Simulation summary

## orthorhombic Zn3SbTe2 (space group Cmc21), (190)-oriented surface
r2SCAN+rVV10 results
surface energy γ: 0.4 J/m^2

## orthorhombic CaAlO(BO3) (space group Ccc2)
an estimate of Ce³⁺'s light (r2SCAN+U ΔSCF and a learned potential's force constants) results
estimated Stokes shift of the Ce³⁺ emission: 0.23 eV
estimated bandwidth of each component of the Ce³⁺ emission doublet at room temperature: 196 meV

## rhombohedral Sc3V6C8 (space group R-3), helium interstitial (He_i)
DFT (r2SCAN) results
E_b of one added He atom: -1.69 eV
change in cell volume induced by one extra helium atom: 5.9 Å³
change in the cell's net magnetic moment due to a single helium interstitial: 0.00 μ_B

## SrYPd6 (space group P4/mmm)
DFT (r2SCAN) results
shear modulus: 41 GPa
modulus of elasticity in tension: 109 GPa